First-principles data

## tetragonal (P42/nmc) HfO2 with Y on 6.25% of the cation sites and compensating vacancies on 1.56% of the O sites, clamped to the polar phase's (001) plane at -2% biaxial strain, in its own lowest orientation, one quasi-random Hf30Y2O63 cell
HSE06 on r2SCAN+rVV10 geometries results
remark: not checked against measurements
computed band gap Eg (counting any defect levels): 6.00 eV

## Sr-site co-substituted SrHfO₃ perovskite (1 La + 1 Na, 8-f.u. cell), lowest arrangement found, stress-free, space group Pm
r2SCAN+rVV10 results
remark: not checked against measurements
computed band gap Eg: 4.84 eV

## zb-Zn₀.₆₇Mg₀.₃₃O:Sr with Sr on 4.17% of cation sites, stress-free, one quasi-random Zn30Mg16Sr2O48 cell
r2SCAN results
remark: the same calculation in HSE06 missed its lab check
computed band gap Eg (counting any defect levels): 2.04 eV

## polar orthorhombic (Pca21) HfO2 with Lu on 6.25% of the cation sites and compensating vacancies on 1.56% of the O sites, (111) film at +2% biaxial strain, one quasi-random Hf30Lu2O63 cell
LDA results
remark: not checked against measurements
computed band gap Eg (counting any defect levels): 3.46 eV

## PtSSe(S-Pt-Se)/PtS₂ in AbC AbC stacking, PtSSe on top and its atoms listed from the bottom, sites lettered from the bottom, anions in capitals, strained to a common lattice
HSE06 on r2SCAN+rVV10 geometries results
remark: not checked against measurements
computed band gap Eg: 1.47 eV

## polar orthorhombic (Pca21) HfO2 with Tb on 12.5% of the cation sites and compensating vacancies on 3.12% of the O sites, stress-free, one quasi-random Hf28Tb4O62 cell
HSE06 on r2SCAN+rVV10 geometries results
remark: not checked against measurements; 4f levels left out
computed band gap Eg (counting any defect levels): 5.39 eV

## polar orthorhombic Hf₀.₅Zr₀.₅O₂ (space group 29) with cation-site Al at 6.25% and compensating O vacancies on 1.56% of the O sublattice, (001) film at +1% biaxial strain, one quasi-random Hf15Zr15Al2O63 cell, uniform polarization reversal with the polar and spacer layers swapping roles
HSE06 on r2SCAN+rVV10 geometries results
computed band gap Eg (at the transition state): 5.08 eV

## bilayer of GaSe-type Ga2SSe (S-Ga-Ga-Se from the bottom) on HfS2 in AbC BccB stacking, sites lettered from the bottom, anions in capitals, strained to a common lattice
LDA results
remark: not checked against measurements
computed band gap Eg: 0.83 eV

## polar orthorhombic Hf₀.₇₅Zr₀.₂₅O₂ (space group 29) with cation-site Y at 12.5% and compensating O vacancies on 3.12% of the O sublattice, stress-free, one quasi-random Hf21Zr7Y4O62 cell, uniform polarization reversal with the polar and spacer layers swapping roles
HSE06 on r2SCAN+rVV10 geometries results
computed band gap Eg (at the transition state): 5.40 eV

## Ruddlesden-Popper Ba4Zr3O10, (001) film at 0% biaxial strain, space group I4/mmm
HSE06 on r2SCAN+rVV10 geometries results
remark: not checked against measurements
computed band gap Eg: 4.72 eV

## perovskite CaTiO3 with 2 Nd for Ca and 1 Ca vacancy in 8 formula units, lowest arrangement found, stress-free, space group Pmm2
r2SCAN+rVV10 results
remark: not checked against measurements; 4f levels left out
computed band gap Eg: 2.87 eV

## a (110) superlattice of perovskite SrTiO3 and CaTiO3, 2 and 2 cation planes in turn, stress-free, space group P-1
DD-PBE0 on r2SCAN+rVV10 geometries results
remark: not checked against measurements
computed band gap Eg: 3.70 eV